According to DFT (r2SCAN), an O atom (bonded to 1 Ga and 3 Zn at 1.89 to 2.17 Å) in amorphous In-Ga-Zn oxide (In:Ga:Zn = 1:1:4) (defect-free, quenched sample 5) (remark: such values missed their lab check; a learned potential made the glass) has an oxygen-17 quadrupolar coupling C_Q of 2.54 MHz and a ηQ of 0.74.
At the DFT (r2SCAN) level, an O atom (bonded to 1 In and 2 Ga at 1.89 to 2.12 Å) in amorphous In-Ga mixed oxide with a molar In-to-Ga ratio of 2:1 (defect-free, quenched sample 3) (remark: such values missed their lab check; a learned potential made the glass) shows an oxygen-17 quadrupolar coupling C_Q of 5.41 MHz and a ηQ of 0.34.
At the ωB97M-V//ωB97X-D3(BJ) level, the gas-phase abstraction Nb(N(CH3)2)5 + CH3 → Nb(CH3NCH2)(N(CH3)2)4 + CH4 (remark: this method missed its lab check on activation energies) shows an enthalpy of activation at 298 K (doublet pathway, from separated reactants) of 30.8 kJ mol⁻¹.
According to HSE06 on r²SCAN geometries, 4H-SiC (P63mc) with S on 2.78% of the Si sites (1.3×10²¹ cm⁻³) (periodic array of neutral dopants, site beside 4 C (hexagonal), at the undoped r2SCAN lattice, site symmetry m, no spin-orbit coupling) (remark: not checked against measurements; another form is close in energy, and other methods may prefer it) has a doping-induced shift of the fourth-lowest level in the CB-edge splitting of 0.612 eV and a spectral weight of the fourth-lowest split conduction-band-edge level of 13 %.